| compound | symmetry | method | volume per atom [Å^3/atom] |
|---|---|---|---|
| HfTiN2 | C2/m | PBEsol | 10.4 |